Simulation summary

Within DFT-r2SCAN, a neutral Ir monovacancy in Cs₂IrOCl₅ [Cmcm] (36-site supercell) is found to have a net spin magnetisation per cell of 5 μ_B and a highest spin magnetic moment among all atomic sites of 0.886 μ_B. Within vdW-DF-cx, a Bi dopant on a Cu site in chalcopyrite copper gallium ditelluride [I-42d] (substitution level 1/8) (remark: doubtful: it includes the strain energy of another functional's geometry) is found to have a substitutional energy of 2.2 eV. The (110) surface of LaYPdCu [F-43m] (10.0 Å film) was studied in DFT-r2SCAN, where its work function Φ equals 2.8 eV. Within DFT-r2SCAN, a neutral Mg monovacancy in MgCdSTe [I2₁2₁2₁] (32-site supercell) (remark: doubtful) is found to have a net spin magnetisation per cell of 0.373 μ_B and a highest spin magnetic moment among all atomic sites of 0.127 μ_B. Within DFT-PBEsol, neutral antisite Pd on the Cu sublattice (site 3 of 3) in intermetallic PdCu₆ [R-3m] (28-site supercell) is found to have a density of electronic states g(E) within roughly 0.4 eV on either side of the Fermi level of 0.316 states/eV per atom. A Mn dopant on a Ga site (next to 4 N) in Ga₃N₂As [P6₃mc] (substitution level 1/24) was studied in DFT-r2SCAN, where its unit-cell parameter a equals 3.433 Å, its lattice parameter c equals 17.27 Å, its avg. dopant–NN distance (4 neighbors) equals 2.137 Å and its lattice volume change on a per-atom basis equals -0.083 %. A (010) slab of scandium titanium nitride (ScTi₂N₃) [Immm] (slab thickness = 6.4 Å) was studied in DFT (LDA), where its density of electronic states g(E) within roughly 0.2 eV on either side of the Fermi level equals 0.384 states/eV per atom. BaZnO2 [P3121] was studied in rigid-ion Morse (force field), where its incompressibility equals 77 GPa. Within DFT-r2SCAN, a Li dopant on a Ge site in Ca₂SnGeSe₄ [P2/m] (substitution level 1/4) is found to have a unit-cell parameter a of 7.210 Å, a lattice parameter b of 4.149 Å, a lattice parameter c of 7.260 Å, an avg. dopant–NN distance (6 neighbors) of 2.940 Å and a lattice volume change on a per-atom basis of -1.207 %. Within EAM (force field), an intermetallic FeCo₂Pt₃Ni₂(110) slab [P4mm] (slab thickness = 7.6 Å) is found to have a specific surface energy of 2.4 J m-2. Within DFT (LDA), a neutral La monovacancy (14-fold site) in lanthanum indium arsenide (La₅In₂As) [I4/mcm] (32-site supercell) is found to have a density of electronic states g(E) within roughly 0.4 eV on either side of the Fermi level of 0.917 states/eV per atom. Within DFT-HSE06, intermetallic Ba₂Sr₃InGa₅ [P-6m2] is found to have a density of electronic states g(E) within roughly 0.4 eV on either side of the Fermi level of 0.489 states/eV per atom. Within DFT-HSE06, a thin film exposing the (110) face of cesium rhodium nickel sulfide (Cs₂Rh₂NiS₄) (about 8 Å thick, orientation given in the ordered crystal's axes, with tellurium in place of the outermost sulfur) is found to have a magnetic moment of 0.2 μ_B/atom. Lu substituting for Y (site 1 of 3) in Y7Rh3 [P63mc] (1 in 28) was studied in MS-PBEl, where its density of electronic states g(E) within roughly 0.4 eV on either side of the Fermi level equals 1.047 states/eV per atom. a trimagnesium dibismuthide(0001) slab [R-3c] (slab thickness = 8.6 Å) was studied in LAK, where its valence band maximum below the vacuum level equals 4.3 eV. Within SCAN+rVV10, a neutral Sr-on-Nb antisite in Sr2FeNbO6 [P21/c] (40-atom cell) (remark: not the ground state) is found to have a net spin magnetisation per cell of 17 μ_B.